{"formula": "amorphous InGaZnO4 (cooled at 270 K/ps)", "case": "In atom (bonded to 6 O; 3.75 Å from the defect) at an O vacancy (charge 0; the missing O was bonded to 2 In and 1 Ga; nearest metals In at 1.7 Å, In at 2.1 Å, Ga at 2.4 Å, Ga at 3.1 Å and Ga at 3.4 Å)", "xc": "r2SCAN meta-GGA", "remark": "such values missed their lab check, which had only other elements; a learned potential made the glass; the structure isn't a minimum in HSE06", "quadrupole coupling C_Q of ¹¹⁵In [MHz]": 111, "field-gradient asymmetry η": 0.60}
{"formula": "amorphous InGaZnO_x (In/Ga/Zn molar ratio 5/1/6)", "case": "O atom (bonded to 2 In, 1 Ga and 1 Zn at 1.94 to 2.22 Å), quenched structure 2, no defects", "xc": "HSE06 on r2SCAN geometries", "remark": "such values missed their lab check; a learned potential made the glass", "quadrupole coupling C_Q of ¹⁷O [MHz]": -1.26}
{"formula": "SiO2", "sg": "P3121", "case": "alpha-quartz form, [10-10] tensile test, cell otherwise relaxed", "xc": "HSE06 on r2SCAN geometries", "remark": "on a coarse k-mesh that may miss the band edges", "band gap (at r2SCAN's highest stress) [eV]": 2.58}
{"formula": "bare Mo(110) slab", "case": "reaction SiH3(NiPr2) → SiH3* + NiPr2* (SiH3(NiPr2) = (diisopropylamino)silane) at a full inhibitor layer of aniline (bound by aniline → C6H6N* + ½ H2; 2.6 per nm²), 1.54 nm² periodic slab model", "xc": "rev-vdW-DF2//r2SCAN+rVV10", "remark": "not checked against measurements; from a constrained structure, not a true saddle; the inhibitors move aside, over an unknown barrier", "transition-state energy (relative to the separated reactants) [eV]": 4.22, "activation barrier (from the adsorbed state) [eV]": 4.75, "shift of the transition-state energy by the inhibitor (inhibited less uninhibited surface, each at its best site) [eV]": 6.59}
{"formula": "wz-GaN with a cation-site Sc concentration of 50%", "case": "zero pressure, single Ga24Sc24N48 SQS realization, uniform (no nucleation or domain walls) switching through the layered hexagonal structure", "xc": "r2SCAN meta-GGA", "remark": "not checked against measurements", "switching barrier [meV per formula unit]": 90.6, "energy of the reversed state relative to the start, with the dopants left in place [meV per formula unit]": 1.7}
{"formula": "HNEtMe adsorbed on bare Cu(111)", "case": "coverage 1.14 × 10¹⁴ cm⁻², molecular state", "xc": "r2SCAN+rVV10", "remark": "this method missed its lab check", "adsorption energy (negative if bound) [eV]": -1.07}
{"formula": "a-In-Ga-O (cation ratio In:Ga = 1:1)", "case": "Ga atom (neighbours O at 1.85, 1.87 and 1.88 Å; H at 1.54 Å; nearest metal Ga at 3.00 Å; 1.54 Å from the defect) at an O vacancy holding one H (charge -1; as H on metal; the missing O was bonded to 2 In and 1 Ga; nearest metals In at 1.8 Å, In at 2.1 Å, Ga at 2.1 Å, In at 3.7 Å and Ga at 3.7 Å)", "xc": "LAK on r2SCAN geometries", "remark": "such values missed their lab check; a learned potential made the glass; metals trap two of the electrons, and in HSE06 such forms are almost never as stable as charge +1", "quadrupole coupling C_Q of ⁷¹Ga [MHz]": -23.7, "field-gradient asymmetry η": 0.64}
{"formula": "interstitial As at the Σ5 (310)[001] symmetric tilt grain boundary in diamond-cubic Si", "case": "most stable site, charge 0, one solute atom per 0.94 nm²", "xc": "r2SCAN meta-GGA", "shortest As-Si distance from the solute [Å]": 2.28, "Bader charge of the As solute [e]": -0.95, "Hirshfeld magnetic moment of the As solute [μB]": 0.32, "Voronoi volume of the As solute [Å³]": 21.2}
{"formula": "gas-phase reaction Al(N(CH3)2)3 → AlH(N(CH3)2)2 + CH3NCH2", "xc": "CCSD(T)//PBE0-D3(BJ)", "remark": "not checked against measurements", "reaction enthalpy at 298 K [kJ/mol]": 164.9}
{"formula": "AlMe2Cl adsorbed on β-Si3N4(0001) with 6.0 F and 6.0 NH per nm²", "case": "coverage 0.67 × 10¹⁴ cm⁻², molecular state", "xc": "RPBE-D3//r2SCAN+rVV10", "remark": "not checked against measurements; counts from the monomer, though the vapour can be largely dimers", "adsorption energy (negative if bound) [eV]": -0.72}
{"formula": "non-crystalline Zn2SiO4", "case": "reaction Zn-O + H2O → Zn-OH + H-O of one molecule with one Zn-O bond, single typical site, bond length 2.07 Å, first shell of target Zn: 5 O, of leaving O: 1 Si and 3 Zn, angles to the bond at O: 96°, 117°, 121°", "xc": "r2SCAN+rVV10", "remark": "not checked against measurements; a learned potential made the glass; other bonds change too; the search is unsure in glasses with a metal", "energy of the molecule beside the bond before it reacts (relative to the free gas and the empty glass) [eV]": 0.48}
{"formula": "wz-AlN with a cation-site Sc concentration of 33.3%", "case": "(0001) film, -3% biaxial strain, one Al32Sc16N48 SQS, lowest-barrier unconstrained switching path found, 48 f.u.", "xc": "GGA-PBEsol", "remark": "not checked against measurements", "switching barrier [meV per formula unit]": 69.0}
{"formula": "cubic Y2O3", "sg": "Ia-3", "case": "interstitial Ti", "xc": "HSE06 hybrid DFT", "remark": "a lower state may be missing; less sure for a partly filled d or f shell; the host's gap may be too narrow; this method missed its lab check", "transition level above valence band (+4/+3) [eV]": 2.50, "transition level below conduction band (+4/+3) [eV]": 3.16, "transition level above valence band (+3/+2) [eV]": 3.01, "transition level below conduction band (+3/+2) [eV]": 2.65, "transition level above valence band (+2/+1) [eV]": 4.17, "transition level below conduction band (+2/+1) [eV]": 1.49}
{"formula": "Ge:ZrO2 in the antipolar Pbca phase, 6.25 cation% Ge", "case": "epitaxial constraint: polar phase (001), biaxial strain -2%, orientation of lowest energy for this phase, 1 SQS, Zr30Ge2O64", "xc": "r2SCAN+rVV10", "volume per cation site [Å³]": 32.78, "mean in-plane stress (positive if tensile) [GPa]": -5.6}
{"formula": "amorphous InGaZnO_x (In/Ga/Zn molar ratio 1/3/6)", "case": "H atom (of a hydroxyl; nearest O at 0.976 and 2.00 Å; its O has Zn at 1.95 Å (which has 4 O), Zn at 2.00 Å (4 O), Zn at 2.33 Å (5 O)) at interstitial H (charge -1; as a hydroxyl; nearest metals Zn at 2.3 Å, Zn at 2.4 Å, Ga at 2.4 Å, Zn at 2.7 Å and Zn at 2.9 Å)", "xc": "LAK on r2SCAN geometries", "remark": "such values missed their lab check, which had only other elements; a learned potential made the glass; metals trap two of the electrons, and in HSE06 such forms are almost never as stable as charge +1", "quadrupole coupling C_Q of ²H [MHz]": 0.258, "field-gradient asymmetry η": 0.04}
{"formula": "gaseous Mg(CF3)Cl", "case": "name: chloro(trifluoromethyl)magnesium", "xc": "binary-encounter-Bethe (BEB) theory on Hartree-Fock orbitals with an ωB97M-V threshold", "remark": "not checked against measurements", "peak total electron-impact ionization cross section [Å²]": 9.49, "electron energy at the peak of the ionization cross section [eV]": 90}
{"formula": "surface reaction cyclo[CH(O)CHCH2CH2CHCH](ads) → chd(ads) + O(ads) on Ir(211)", "case": "chd: 1,3-cyclohexadiene", "xc": "harmonic transition-state theory on RPBE//rev-vdW-DF2", "log10 of the forward rate constant in s⁻¹ (200 °C)": 0.6, "log10 of the forward rate constant in s⁻¹ (300 °C)": 2.8, "log10 of the forward rate constant in s⁻¹ (400 °C)": 4.3, "log10 of the backward rate constant in s⁻¹ (300 °C, per site at unit coverages)": -12.6}
{"formula": "an extra Ca atom in fluorosilicate glass (SiOF) with 7% F", "case": "charge +1, Fermi level at mid-gap, mean over cells' lowest sites", "xc": "HSE06 on r2SCAN geometries", "remark": "not checked against measurements; the glass is a bond-switching model; charge or spin leaves the guest in some cells", "solution energy (against a free Ca atom) [eV]": -2.47}
{"formula": "adsorption system of SiF3 on hydroxylated Al2O3(0001) (α phase), 15.3 bridging OH nm^-2", "case": "coverage 0.73 × 10¹⁴ cm⁻², molecular state", "xc": "r2SCAN+rVV10", "deformation energy of the surface [eV]": 0.43, "deformation energy of the adsorbate [eV]": 0.31, "interaction energy of the deformed adsorbate and surface [eV]": -1.73, "nonlocal dispersion term of the adsorption energy [eV]": -0.24, "zero-point energy change on adsorption [eV]": 0.03, "highest harmonic wavenumber of the adsorbate [cm-1]": 844}
{"formula": "the reaction cyclo[CH(SiI)CHCHCHCH]* → (Cp)* + SiI* on Si-terminated hexagonal MoSi2(10-11)", "xc": "RPBE//rev-vdW-DF2", "remark": "not checked against measurements", "reaction energy (each species adsorbed separately) [eV]": 0.17}
{"formula": "cyclo[C(CHCH2)CHCHCHCH]_ad + O_ad → cyclo[C(CHCH)CHCHCHCH]_ad + OH_ad on the (10-11) surface of Ru", "xc": "r2SCAN+rVV10//rev-vdW-DF2", "remark": "the same calculation in rev-vdW-DF2 missed its lab check", "activation barrier from the separately adsorbed reactants [eV]": 1.31}
{"formula": "GaN (P63mc) at a doping level of 2.7×10²¹ cm⁻³ (6.25% substitution of N by Ge)", "case": "neutral dopants arranged periodically, fixed undoped r2SCAN cell, without spin-orbit interaction", "xc": "r2SCAN meta-GGA", "remark": "not checked against measurements; the valence band edge is ill-defined", "shift on doping of the lowest level into which the valence band edge splits (majority spin) [eV]": -0.157, "spectral weight of the lowest level into which the valence band edge splits (majority spin) [%]": 65, "shift on doping of the second-lowest level into which the valence band edge splits (majority spin) [eV]": 1.917, "spectral weight of the second-lowest level into which the valence band edge splits (majority spin) [%]": 20}
{"formula": "gaseous Ir(MeCp)(chd)", "case": "chd: 1,3-cyclohexadiene", "xc": "ωB97M-V//PBE0-D3(BJ)", "ground-state spin multiplicity": 1}
{"formula": "monoclinic HfO2", "sg": "P21/c", "case": "Sr on Hf's site next to interstitial H, net spin 1 μB at charge +2 and 0 μB at charge +1, in a metastable form at charge +1", "xc": "HSE06 hybrid DFT", "remark": "such barriers missed their lab check, and real ones can be far lower", "classical capture barrier from the configuration-coordinate curves (electron capture at charge +2) [eV]": 2.48}